AgPtPS2 [Cmc21]
functional: r2SCAN shifted to the HSE06 gap
refractive index in the long-wavelength limit: 3.57
electronic dielectric constant: 12.7
index of refraction at 589 nm: 3.91
double refraction at long wavelengths: 0.054
birefringence (λ = 589 nm): 0.727
E_onset (direct absorption, α = 1/μm): 1.35 eV

rhombohedral AsCaSeY [R3m]
functional: r2SCAN+rVV10 shifted to the HSE06 gap
refractive index in the long-wavelength limit: 2.85
electronic dielectric constant: 8.10
index of refraction at 589 nm: 3.53
double refraction at long wavelengths: 0.108
birefringence (λ = 589 nm): 0.267
E_onset (direct absorption, α = 1/μm): 1.93 eV

triclinic NaNdP₂S₆ [P1̄]
functional: r2SCAN shifted to the HSE06 gap
refractive index in the long-wavelength limit: 2.27
electronic dielectric constant: 5.13
index of refraction at 589 nm: 2.37
double refraction at long wavelengths: 0.189
birefringence (λ = 589 nm): 0.209
Abbe value: 17

trigonal Mg₂NiO₃ [P3̄m1]
functional: r2SCAN+U shifted to the HSE06 gap
refractive index in the long-wavelength limit: 1.82
electronic dielectric constant: 3.33
index of refraction at 589 nm: 1.85
double refraction at long wavelengths: 0.001
birefringence (λ = 589 nm): 0.001
Abbe value: 45

rhombohedral BiBr₆LiNa₂ [R3]
functional: r2SCAN shifted to the HSE06 gap + SOC
refractive index in the long-wavelength limit: 2.00
electronic dielectric constant: 4.00
index of refraction at 589 nm: 2.12
double refraction at long wavelengths: 0.044
birefringence (λ = 589 nm): 0.055
Abbe value: 9.3

monoclinic FeNa₂O₄Rh [P2/m]
functional: r2SCAN+U shifted to the HSE06 gap
refractive index in the long-wavelength limit: 2.18
electronic dielectric constant: 4.73
index of refraction at 589 nm: 2.31
double refraction at long wavelengths: 0.294
birefringence (λ = 589 nm): 0.430
E_onset (direct absorption, α = 1/μm): 2.34 eV

monoclinic CuMg₉O₁₀ [C2/m]
functional: r2SCAN shifted to the HSE06 gap
refractive index in the long-wavelength limit: 1.70
electronic dielectric constant: 2.89
index of refraction at 589 nm: 1.72
double refraction at long wavelengths: 0.032
birefringence (λ = 589 nm): 0.037
Abbe value: 49

InSbCl6 [P3]
functional: r2SCAN+rVV10 shifted to the HSE06 gap
refractive index in the long-wavelength limit: 2.01
electronic dielectric constant: 4.05
index of refraction at 589 nm: 2.09
double refraction at long wavelengths: 0.057
birefringence (λ = 589 nm): 0.061
Abbe value: 17

monoclinic O₈Sr₂Zr₃ [C2/m]
functional: r2SCAN shifted to the HSE06 gap
refractive index in the long-wavelength limit: 1.89
electronic dielectric constant: 3.56
index of refraction at 589 nm: 1.92
double refraction at long wavelengths: 0.087
birefringence (λ = 589 nm): 0.093
Abbe value: 41

rhombohedral HfHo₃Rb₃S₈ [R3̄m]
functional: r2SCAN+rVV10 shifted to the HSE06 gap
refractive index in the long-wavelength limit: 2.19
electronic dielectric constant: 4.79
index of refraction at 589 nm: 2.31
double refraction at long wavelengths: 0.131
birefringence (λ = 589 nm): 0.172
Abbe value: 13

trigonal AlO₆ScTe [P3̄1c]
functional: r2SCAN shifted to the HSE06 gap
refractive index in the long-wavelength limit: 1.89
electronic dielectric constant: 3.56
index of refraction at 589 nm: 1.91
double refraction at long wavelengths: 0.041
birefringence (λ = 589 nm): 0.041
Abbe value: 47

Cs3Mg2GeBr9 [P-3m1]
functional: r2SCAN+rVV10 shifted to the HSE06 gap
refractive index in the long-wavelength limit: 1.94
electronic dielectric constant: 3.78
index of refraction at 589 nm: 2.01
double refraction at long wavelengths: 0.002
birefringence (λ = 589 nm): 0.005
Abbe value: 18

rhombohedral K₃MnS₈Y₃ [R3̄m]
functional: r2SCAN+rVV10 shifted to the HSE06 gap
refractive index in the long-wavelength limit: 2.37
electronic dielectric constant: 5.61
index of refraction at 589 nm: 2.32
double refraction at long wavelengths: 0.238
birefringence (λ = 589 nm): 0.167
E_onset (direct absorption, α = 1/μm): 1.58 eV

Ce2OSBr2 [Pmc21]
functional: r2SCAN+rVV10 shifted to the HSE06 gap
refractive index in the long-wavelength limit: 2.03
electronic dielectric constant: 4.12
index of refraction at 589 nm: 2.10
double refraction at long wavelengths: 0.052
birefringence (λ = 589 nm): 0.067
E_onset (direct absorption, α = 1/μm): 2.62 eV

trigonal Cl₆SnU [P3̄1c]
functional: r2SCAN+U shifted to the HSE06 gap
refractive index in the long-wavelength limit: 1.93
electronic dielectric constant: 3.73
index of refraction at 589 nm: 2.00
double refraction at long wavelengths: 0.020
birefringence (λ = 589 nm): 0.023
Abbe value: 14

rhombohedral AlCrO₃ [R3̄]
functional: r2SCAN+U shifted to the HSE06 gap
refractive index in the long-wavelength limit: 1.98
electronic dielectric constant: 3.91
index of refraction at 589 nm: 2.01
double refraction at long wavelengths: 0.004
birefringence (λ = 589 nm): 0.005
Abbe value: 39